Simulation summary

| compound | symmetry | method | bulk modulus K [GPa] |
|---|---|---|---|
| CrNi6Si | P4/mmm | r²SCAN | 209 |